compound, theory, interfacial energy [J/m²]
Sc3Si5 on ZnS(001), r²SCAN, -0.810
V on CdSe(10-10), r²SCAN, 0.213
interface between Y₃Si₅ and ZnS(110), r²SCAN, -0.312
interface between Gd₃Si₅ and BeTe(110), r²SCAN, -0.0905